First-principles data

- alpha-tin in #227, -0.8% uniaxial deformation along [001]: PET-OMat-S (machine-learned potential) E_strain 0.178 meV/atom, σ_uniaxial (tensile > 0) -0.218 GPa
- cubic BaZn in #221: r2SCAN formation energy per atom -0.16 eV/atom
- tetragonal Ag2Al in #139: PBEsol (remark: without LO-TO splitting) maximum zone-center phonon frequency (no LO-TO splitting) 214 1/cm
- Sr5SSe4 in I4/mmm, at 1 GPa: HSE06 computed smallest direct gap 3.118 eV
- tetragonal Ta4N3 in #139, +0.8% uniaxial deformation along [001]: LDA near-Fermi-level density of states (DOS, window half-width ≈ 0.2 eV) 0.322 states/eV per atom, E_strain 1.482 meV/atom, σ_uniaxial (tensile > 0) 5.100 GPa
- TiZrC2 in R-3m: PBEsol bulk resistivity at room temperature 15.7 μΩ-cm
- tetragonal VNiGa in #107: LDA near-Fermi-level density of states (DOS, window half-width ≈ 0.2 eV) 0.700 states/eV per atom, mean magnitude of the group velocity on the Fermi surface 2.805 10⁵ m/s
- tetragonal LaScPtSi2 in #119: LAK (remark: doubtful: it includes the strain energy of another functional's geometry) formation energy per atom -1.02 eV/atom
- rhombohedral thorium(IV) phosphide in #166: B1WC computed energy band gap 0.37 eV; vs measured: Th3P4 (Th3P4 type, I-43d): band gap = 0.43 eV
- monoclinic Cd3Hg3Se2S4 in #8: HISS computed energy band gap 1.46 eV
- monoclinic Al2Se5 in #12, -3% [010] uniaxial strain, lateral dimensions fixed: r²SCAN+D3(BJ) mean nearest-neighbour distance 2.402 Å, minimum first-shell distance around Se 2.333 Å, longest Se bond length in the first coordination shell 2.651 Å
- trigonal V2Mo in #164: PET-MAD-S 1.6 (machine-learned potential) formation energy per atom -0.14 eV/atom
- tetragonal Li2AcBSe4 in #121: PBEsol+SOC (remark: doubtful: it includes the strain energy of another functional's geometry) formation energy per atom -1.15 eV/atom
- tetragonal Cs2Li4Br5Cl in #121, pressurized to 1.5 GPa: HSE06 computed energy band gap 6.10 eV
- rhombohedral ordered Mg0.25Cd0.75S in #160, (10-10) plane strained biaxially by -3%: PBEsol mean atomic volume 23.5 Å3/atom
- tetragonal Ag2Cu2TiS4 in #121: PBEsol low-frequency dielectric constant 9.6
- rhombohedral SbInF6 in #148: EV93 (remark: doubtful) hole eff. mass (directional harmonic avg.) 1.690 m_0
- K2Li2SrP2 in R-3m: PBEsol min. optical phonon freq. at Γ (imag. as negative) 69.16 1/cm
- LiAl3 in Cmmm: PBEsol bulk resistivity at room temperature 5.4 μΩ-cm
- triclinic NbS2Br2 in #2: SevenNet-l3i5+D3(BJ) (machine-learned potential) (remark: without LO-TO splitting) maximum zone-center phonon frequency (no LO-TO splitting) 580 1/cm
- rhombohedral KBrCl2 in #166: HSE06 CBM effective mass 1.00 m_0
- tetragonal Nb3W2Al in #123: BEEF-vdW mean atomic volume 17.0 Å3/atom
- monoclinic In6Sb3Te2Se in #12: WC near-Fermi-level density of states (DOS, window half-width ≈ 0.4 eV) 0.388 states/eV per atom
- tetragonal MoPt4 in #87, (001) plane strained biaxially by +0.5%: mBEEF near-Fermi-level density of states (DOS, window half-width ≈ 0.2 eV) 0.878 states/eV per atom, E_strain 0.852 meV/atom, mean biaxial stress (tension positive) 2.013 GPa